{"formula": "tetragonal In(101) on cubic K2S(111)", "xc": "r2SCAN+rVV10", "shortest distance across [Å]": 2.83, "interface dipole [eV]": 2.79}
{"formula": "trigonal SiTe2(10-10)/hexagonal AlN(10-10) interface", "xc": "r2SCAN+rVV10 with HSE06 band edges", "remark": "this method failed a lab check: a barrier's change between two metals on one substrate", "electron barrier [eV]": 3.07, "hole barrier [eV]": 2.58}
{"formula": "orthorhombic Ti5Re2B6", "sg": "Cmmm", "xc": "r2SCAN", "shear modulus [GPa]": 187, "Young's modulus [GPa]": 453}
{"formula": "tetragonal Ta3Co", "sg": "P4/mmm", "xc": "r2SCAN", "bulk modulus [GPa]": 204}
{"formula": "cubic Pt(111) on cubic ZrRu(100), fit 4", "xc": "r2SCAN+rVV10", "work of separation [J/m²]": 5.51, "shortest distance across [Å]": 2.60, "contact potential [eV]": 1.50}
{"formula": "orthorhombic DyCl3(010) covered by hexagonal BN(0001)", "xc": "r2SCAN+rVV10 with HSE06 band edges", "remark": "4f levels left out", "valence offset (film less substrate) [eV]": 1.83, "conduction offset (film less substrate) [eV]": 2.56}
{"formula": "cubic PrMg(100) on cubic BaS(100)", "xc": "r2SCAN+rVV10", "shortest distance across [Å]": 2.90, "interface dipole [eV]": 0.595}
{"formula": "hexagonal GaN(10-10) on tetragonal TbVO4(110)", "xc": "r2SCAN+rVV10", "work of separation [J/m²]": 1.06, "shortest distance across [Å]": 1.87, "interface dipole [eV]": -0.850}
{"formula": "tetragonal In(001) on cubic BaSnO3(100)", "xc": "r2SCAN+rVV10", "remark": "this method failed a lab check: work of separation", "work of separation [J/m²]": 1.20}
{"formula": "orthorhombic Mg3Zn2In5N5S5", "sg": "Pmc2_1", "case": "carriers: electrons", "xc": "HSE06", "electron mass in HSE06, in the lightest direction [mₑ]": 0.16, "electron mass in HSE06, in the heaviest direction [mₑ]": 0.51, "assured density-of-states mass of the electrons in HSE06 [mₑ]": 0.23, "complexity factor of the electrons in HSE06": 1, "assured complexity factor of the electrons in HSE06": 1, "least vertical distance from the electrons' band to the next, near its edge, in HSE06 [eV]": 1.49}
{"formula": "cubic ZrRu(110)/hexagonal AlN(10-10) interface", "xc": "r2SCAN+rVV10 with HSE06 band edges", "remark": "this method failed a lab check: a barrier's change between two metals on one substrate", "electron barrier [eV]": 2.76, "hole barrier [eV]": 2.89}
{"formula": "tetragonal In(101) on orthorhombic PbO(100)", "xc": "r2SCAN+rVV10", "shortest distance across [Å]": 3.50, "interface dipole [eV]": 0.413}
{"formula": "(0001)-oriented trigonal ZnCr4AsS4 surface", "sg": "P3m1", "xc": "r2SCAN", "surface energy [J/m²]": 0.63}
{"formula": "Fm-3m BaTe(100) on Pnma GeS(100), fit 2", "xc": "r2SCAN+rVV10 with HSE06 band edges", "valence offset (film less substrate) [eV]": 0.162, "conduction offset (film less substrate) [eV]": 0.517}
{"formula": "rhombohedral KErTe2(0001) covered by cubic AlSb(111)B, fit 2", "xc": "r2SCAN+rVV10 with HSE06 band edges", "remark": "4f levels left out", "valence offset (film less substrate) [eV]": -0.145, "conduction offset (film less substrate) [eV]": -0.238}
{"formula": "hexagonal AuSn(0001) on cubic BeS(110)", "xc": "r2SCAN+rVV10", "shortest distance across [Å]": 2.35, "interface dipole [eV]": -0.713}
{"formula": "orthorhombic GeSi4C5", "sg": "Cmc2_1", "xc": "r2SCAN+rVV10", "shear modulus [GPa]": 193, "Young's modulus [GPa]": 449}
{"formula": "cubic NaCl(100) on cubic SrO(100)", "xc": "r2SCAN+rVV10", "work of separation [J/m²]": 0.289, "shortest distance across [Å]": 2.47, "interface dipole [eV]": 0.0711}
{"formula": "hexagonal WS2(0001) covered by hexagonal PbI2(0001) [4H polytype]", "xc": "r2SCAN+rVV10 with HSE06 band edges", "valence offset (film less substrate) [eV]": -1.08, "conduction offset (film less substrate) [eV]": -0.387}
{"formula": "hexagonal Ru(10-11) on rhombohedral Sr3P2O8(0001), fit 2", "xc": "r2SCAN+rVV10", "shortest distance across [Å]": 2.41, "interface dipole [eV]": 3.38}
{"formula": "(105)-oriented tetragonal NbW9 surface", "sg": "P4/mmm", "xc": "r2SCAN", "surface energy [J/m²]": 3.44}
{"formula": "cubic Si(111) on rhombohedral RbTmO2(10-14)", "xc": "r2SCAN+rVV10", "shortest distance across [Å]": 1.68}
{"formula": "tetragonal CuAl2(211) on cubic ZnS(100)", "xc": "r2SCAN+rVV10", "shortest distance across [Å]": 2.40, "interface dipole [eV]": 0.00783}
{"formula": "Fm-3m MgS(100) on P-3m1 CaMg2As2(0001)", "xc": "r2SCAN+rVV10 with HSE06 band edges", "valence offset (film less substrate) [eV]": -1.89, "conduction offset (film less substrate) [eV]": 0.100}